Simulation summary

Calculations on the reaction Ru(cymene)(tmm)* + O* → Ru(tmm)* + cyclo[C(CH(CH3)2)CH(O)CHC(CH3)CHCH]* on Ru(0001) (cymene: p-cymene, tmm: trimethylenemethane) with harmonic transition-state theory on r²SCAN+rVV10//rev-vdW-DF2 (remark: the same calculation in rev-vdW-DF2 missed its lab check on barriers; the path may rise further; only an estimate, as no saddle converged) yield a log10 of the forward rate constant in s⁻¹ (200 °C, per site at unit coverages) of -14.0, a log10 of the forward rate constant in s⁻¹ (300 °C, per site at unit coverages) of -9.1, a log10 of the forward rate constant in s⁻¹ (400 °C, per site at unit coverages) of -5.6 and a log10 of the backward rate constant in s⁻¹ (300 °C, per site at unit coverages) of -23.6.
With harmonic transition-state theory on RPBE//rev-vdW-DF2, we obtain for splitting of CH₂OH* into co-products CH₂* and OH* on the (111) face of nickel a log10 of the forward rate constant in s⁻¹ (200 °C) of 6.8, a log10 of the forward rate constant in s⁻¹ (300 °C) of 7.9, a log10 of the forward rate constant in s⁻¹ (400 °C) of 8.7 and a log10 of the backward rate constant in s⁻¹ (300 °C, per site at unit coverages) of 2.4.
With harmonic transition-state theory on r²SCAN+rVV10//rev-vdW-DF2, we obtain for N₂* → 2 N* on Si-terminated IrSi(011) (b < a < c setting) (remark: the same calculation in rev-vdW-DF2 missed its lab check on barriers; a much lower path may exist) a log10 of the forward rate constant in s⁻¹ (200 °C) of -22.5, a log10 of the forward rate constant in s⁻¹ (300 °C) of -17.0, a log10 of the forward rate constant in s⁻¹ (400 °C) of -13.1, a log10 of the backward rate constant in s⁻¹ (300 °C, per site at unit coverages) of 1.0 and a log10 of the reaction probability per collision from the gas (300 °C) of -28.9.
With harmonic transition-state theory on optB88-vdW//rev-vdW-DF2, we obtain for Al(N(CH₃)₂)3I* → Al(N(CH₃)₂)2I* + N(CH₃)₂* on the Al-terminated Al₃Ta(110) surface (remark: the same calculation in rev-vdW-DF2 missed its lab check on barriers; the barrier may be too low, as DFT didn't follow the whole path) a log10 of the forward rate constant in s⁻¹ (200 °C) of 10.0, a log10 of the forward rate constant in s⁻¹ (300 °C) of 10.5, a log10 of the forward rate constant in s⁻¹ (400 °C) of 10.8 and a log10 of the backward rate constant in s⁻¹ (300 °C, per site at unit coverages) of 0.7.
With harmonic transition-state theory on optB88-vdW//rev-vdW-DF2, we obtain for the reaction cyclo[C(CH2CH3)CH2CH2CHCHCH]* → cyclo[C(CH2CH3)CH2CHCHCHCH]* + H* on Mo(321) (remark: the same calculation in rev-vdW-DF2 missed its lab check on barriers) a log10 of the forward rate constant in s⁻¹ (200 °C) of 9.0, a log10 of the forward rate constant in s⁻¹ (300 °C) of 9.8, a log10 of the forward rate constant in s⁻¹ (400 °C) of 10.3, a log10 of the backward rate constant in s⁻¹ (300 °C, per site at unit coverages) of 4.1 and a log10 of the reaction probability per collision from the gas (300 °C) of 0.0.
Calculations on the reaction NH3* + Cl* → NH2* + HCl* on Al/Sc-terminated Al3Sc(111) with harmonic transition-state theory on r²SCAN+rVV10//rev-vdW-DF2 (remark: the same calculation in rev-vdW-DF2 missed its lab check on barriers) yield a log10 of the forward rate constant in s⁻¹ (200 °C, per site at unit coverages) of -3.5, a log10 of the forward rate constant in s⁻¹ (300 °C, per site at unit coverages) of -0.9, a log10 of the forward rate constant in s⁻¹ (400 °C, per site at unit coverages) of 1.0 and a log10 of the backward rate constant in s⁻¹ (300 °C, per site at unit coverages) of 9.9.
With harmonic transition-state theory on rev-vdW-DF2, we obtain for the surface reaction CH₂(ads) + O(ads) → CH(ads) + OH(ads) on Cu(111) (remark: this method missed its lab check on barriers) a log10 of the forward rate constant in s⁻¹ (200 °C, per site at unit coverages) of 3.2, a log10 of the forward rate constant in s⁻¹ (300 °C, per site at unit coverages) of 4.9, a log10 of the forward rate constant in s⁻¹ (400 °C, per site at unit coverages) of 6.1 and a log10 of the backward rate constant in s⁻¹ (300 °C, per site at unit coverages) of 4.0.
With harmonic transition-state theory on optB88-vdW//rev-vdW-DF2, we obtain for the reaction Mo(CH3C(CH2)(CH3)N)((CH3)3CN)(N(CH3)2)2* → Mo((CH3)3CN)(N(CH3)2)2* + CH3C(CH2)(CH3)N* on Si-terminated tetragonal MoSi2(112) (remark: the same calculation in rev-vdW-DF2 missed its lab check on barriers; the barrier may be far too high, as the path may not begin at the reactant's lowest pose) a log10 of the forward rate constant in s⁻¹ (200 °C) of -3.8, a log10 of the forward rate constant in s⁻¹ (300 °C) of -1.0 and a log10 of the forward rate constant in s⁻¹ (400 °C) of 0.9.
Calculations on SiH₃SiH₂SiH₂(ads) → SiH₃SiH₂(ads) + SiH₂(ads) on C54-phase TiSi₂(111) with Si termination with harmonic transition-state theory on rev-vdW-DF2 (remark: this method missed its lab check on barriers) yield a log10 of the forward rate constant in s⁻¹ (200 °C) of 8.2, a log10 of the forward rate constant in s⁻¹ (300 °C) of 9.1, a log10 of the forward rate constant in s⁻¹ (400 °C) of 9.7 and a log10 of the backward rate constant in s⁻¹ (300 °C, per site at unit coverages) of 7.8.
With harmonic transition-state theory on rev-vdW-DF2, we obtain for the elementary step CH₂NH₂* → CHNH₂* + H* on β-Mo₂N(001) (Mo/N termination) (remark: this method missed its lab check on barriers; the program warned about an electronic state) a log10 of the forward rate constant in s⁻¹ (200 °C) of 6.4, a log10 of the forward rate constant in s⁻¹ (300 °C) of 7.4 and a log10 of the forward rate constant in s⁻¹ (400 °C) of 8.2.
Calculations on the reaction CO2* → CO* + O* on Al/Rh-terminated RhAl(110) with harmonic transition-state theory on RPBE//rev-vdW-DF2 (remark: the reactant is unbound in this method, so this means little) yield a log10 of the forward rate constant in s⁻¹ (200 °C) of 9.7, a log10 of the forward rate constant in s⁻¹ (300 °C) of 10.4 and a log10 of the forward rate constant in s⁻¹ (400 °C) of 10.8.
Calculations on Ru adatom formation via Ru(CH₂C(CH)CH₂)* → Ru* + CH₂C(CH)CH₂* on the Al-terminated (100) face of RuAl with harmonic transition-state theory on r²SCAN+rVV10//rev-vdW-DF2 (remark: the same calculation in rev-vdW-DF2 missed its lab check on barriers) yield a log10 of the forward rate constant in s⁻¹ (200 °C) of 2.7, a log10 of the forward rate constant in s⁻¹ (300 °C) of 4.5, a log10 of the forward rate constant in s⁻¹ (400 °C) of 5.7 and a log10 of the backward rate constant in s⁻¹ (300 °C, per site at unit coverages) of 6.6.
With harmonic transition-state theory on optB88-vdW//rev-vdW-DF2, we obtain for splitting of CH₂C(CH)OH* into co-products CH₂COH* and CH* on the (111) face of iridium (remark: the same calculation in rev-vdW-DF2 missed its lab check on barriers) a log10 of the forward rate constant in s⁻¹ (200 °C) of 7.1, a log10 of the forward rate constant in s⁻¹ (300 °C) of 8.1, a log10 of the forward rate constant in s⁻¹ (400 °C) of 8.8 and a log10 of the backward rate constant in s⁻¹ (300 °C, per site at unit coverages) of 3.4.
With harmonic transition-state theory on RPBE//rev-vdW-DF2, we obtain for CH₂CNHCH₂* dissociation to CH₂CNHCH* + H* at the (0001) surface of cobalt a log10 of the forward rate constant in s⁻¹ (200 °C) of 9.3, a log10 of the forward rate constant in s⁻¹ (300 °C) of 10.0, a log10 of the forward rate constant in s⁻¹ (400 °C) of 10.5 and a log10 of the backward rate constant in s⁻¹ (300 °C, per site at unit coverages) of 8.6.
Calculations on the surface reaction SiIOC(CH₃)(CHC(CH₃)(O))(ads) → acac(ads) + SiI(ads) on MnP-type RhSi(011) with Si termination (lattice parameters b < a < c) (acac: acetylacetonate) with harmonic transition-state theory on RPBE//rev-vdW-DF2 yield a log10 of the forward rate constant in s⁻¹ (200 °C) of 3.5, a log10 of the forward rate constant in s⁻¹ (300 °C) of 5.5, a log10 of the forward rate constant in s⁻¹ (400 °C) of 6.8 and a log10 of the backward rate constant in s⁻¹ (300 °C, per site at unit coverages) of 12.3.
Calculations on Ta(HI)NI₂* decomposition to TaNI₂* and HI* over the N-terminated (101̄1) facet of epsilon-TaN with harmonic transition-state theory on r²SCAN+rVV10//rev-vdW-DF2 (remark: the same calculation in rev-vdW-DF2 missed its lab check on barriers; the saddle is mainly another motion than the bond's breaking; further bonds break past the saddle) yield a log10 of the forward rate constant in s⁻¹ (200 °C) of 8.7, a log10 of the forward rate constant in s⁻¹ (300 °C) of 9.4, a log10 of the forward rate constant in s⁻¹ (400 °C) of 9.8 and a log10 of the backward rate constant in s⁻¹ (300 °C, per site at unit coverages) of 3.2.
Calculations on the reaction IrCl(CO)3* + AlH3* → Ir(CO)3* + AlH3Cl* on Al/Ir-terminated IrAl(110) with harmonic transition-state theory on RPBE//rev-vdW-DF2 (remark: a bond is so stretched that an adsorbate may be little more than its pieces; the path may rise further; the barrier may be far too high, as the path may not begin at the reactant's lowest pose; only an estimate, as no saddle converged) yield a log10 of the forward rate constant in s⁻¹ (200 °C, per site at unit coverages) of 2.2, a log10 of the forward rate constant in s⁻¹ (300 °C, per site at unit coverages) of 4.0, a log10 of the forward rate constant in s⁻¹ (400 °C, per site at unit coverages) of 5.2 and a log10 of the backward rate constant in s⁻¹ (300 °C, per site at unit coverages) of -7.8.
With harmonic transition-state theory on r²SCAN+rVV10//rev-vdW-DF2, we obtain for the reaction SiF2I2* → SiF2I* + I* on Si-terminated tetragonal WSi2(112) (remark: the same calculation in rev-vdW-DF2 missed its lab check on barriers) a log10 of the forward rate constant in s⁻¹ (200 °C) of 10.0, a log10 of the forward rate constant in s⁻¹ (300 °C) of 10.4, a log10 of the forward rate constant in s⁻¹ (400 °C) of 10.7, a log10 of the backward rate constant in s⁻¹ (300 °C, per site at unit coverages) of -4.2 and a log10 of the reaction probability per collision from the gas (300 °C) of -2.1.
With harmonic transition-state theory on r²SCAN+rVV10//rev-vdW-DF2, we obtain for CH₃CHC* dissociation to CH₂CHC* + H* at the (211) surface of rhodium (remark: the same calculation in rev-vdW-DF2 missed its lab check on barriers; the slab's lower magnetic state isn't used) a log10 of the forward rate constant in s⁻¹ (200 °C) of 11.6, a log10 of the forward rate constant in s⁻¹ (300 °C) of 11.7, a log10 of the forward rate constant in s⁻¹ (400 °C) of 11.8 and a log10 of the backward rate constant in s⁻¹ (300 °C, per site at unit coverages) of 7.3.
Calculations on the loss of one F atom from adsorbed SiH₃F to the Co/Si-terminated CoSi(100) surface, leaving SiH₃* and F* with harmonic transition-state theory on optB88-vdW//rev-vdW-DF2 (remark: the same calculation in rev-vdW-DF2 missed its lab check on barriers; the saddle has no imaginary mode on a rigid slab; it probably has a faster way to split) yield a log10 of the forward rate constant in s⁻¹ (200 °C) of 8.5, a log10 of the forward rate constant in s⁻¹ (300 °C) of 9.1, a log10 of the forward rate constant in s⁻¹ (400 °C) of 9.6, a log10 of the backward rate constant in s⁻¹ (300 °C, per site at unit coverages) of 9.6 and a log10 of the reaction probability per collision from the gas (300 °C) of 0.0.
Calculations on the reaction Ni(tmeda)Cl2* + H* → Ni(tmeda)Cl* + HCl* on Si-terminated NiSi2(111) (tmeda: tetramethylethylenediamine) with harmonic transition-state theory on RPBE//rev-vdW-DF2 (remark: a lower path, on which other bonds change too, may exist; only an estimate, as no saddle converged; further bonds break past the saddle) yield a log10 of the forward rate constant in s⁻¹ (200 °C, per site at unit coverages) of 4.2, a log10 of the forward rate constant in s⁻¹ (300 °C, per site at unit coverages) of 5.9, a log10 of the forward rate constant in s⁻¹ (400 °C, per site at unit coverages) of 7.0 and a log10 of the backward rate constant in s⁻¹ (300 °C, per site at unit coverages) of 3.1.
With harmonic transition-state theory on rev-vdW-DF2, we obtain for the reaction Ti(N(CH₃)₂)* → Ti* + N(CH₃)₂* on N/Ti-terminated TiN(100) (remark: this method missed its lab check on barriers; an earlier saddle may be higher) a log10 of the forward rate constant in s⁻¹ (200 °C) of -1.1, a log10 of the forward rate constant in s⁻¹ (300 °C) of 1.3, a log10 of the forward rate constant in s⁻¹ (400 °C) of 3.0 and a log10 of the backward rate constant in s⁻¹ (300 °C, per site at unit coverages) of 11.1.
With harmonic transition-state theory on r²SCAN+rVV10//rev-vdW-DF2, we obtain for the reaction H2* → 2 H* on Si-terminated PtSi(011) (axes b < a < c) (remark: the same calculation in rev-vdW-DF2 missed its lab check on barriers) a log10 of the forward rate constant in s⁻¹ (200 °C) of 7.4, a log10 of the forward rate constant in s⁻¹ (300 °C) of 7.8, a log10 of the forward rate constant in s⁻¹ (400 °C) of 8.0, a log10 of the backward rate constant in s⁻¹ (300 °C, per site at unit coverages) of -2.7 and a log10 of the reaction probability per collision from the gas (300 °C) of -4.0.
Calculations on the reaction Al(N(CH3)2)(CH3)* → Al(N(CH3)2)* + CH3* on Al-terminated γ-TiAl(110) with harmonic transition-state theory on rev-vdW-DF2 (remark: this method missed its lab check on barriers; only an estimate, as no saddle converged) yield a log10 of the forward rate constant in s⁻¹ (200 °C) of 2.9, a log10 of the forward rate constant in s⁻¹ (300 °C) of 4.6, a log10 of the forward rate constant in s⁻¹ (400 °C) of 5.8 and a log10 of the backward rate constant in s⁻¹ (300 °C, per site at unit coverages) of 11.7.
With harmonic transition-state theory on optB88-vdW//rev-vdW-DF2, we obtain for the reaction Ti(N(CH3)2)* → Ti* + N(CH3)2* on Si-terminated TiSi(210) (axes b < c < a) (remark: the same calculation in rev-vdW-DF2 missed its lab check on barriers) a log10 of the forward rate constant in s⁻¹ (200 °C) of 1.5, a log10 of the forward rate constant in s⁻¹ (300 °C) of 3.5, a log10 of the forward rate constant in s⁻¹ (400 °C) of 5.0 and a log10 of the backward rate constant in s⁻¹ (300 °C, per site at unit coverages) of 12.1.
Calculations on the reaction SiI2CH2CHCH2* → CH2CHCH2* + SiI2* on Ni/Si-terminated NiSi(111) with harmonic transition-state theory on optB88-vdW//rev-vdW-DF2 (remark: the same calculation in rev-vdW-DF2 missed its lab check on barriers; no saddle was found on the path) yield a log10 of the forward rate constant in s⁻¹ (200 °C) of -0.8, a log10 of the forward rate constant in s⁻¹ (300 °C) of 1.8 and a log10 of the forward rate constant in s⁻¹ (400 °C) of 3.5.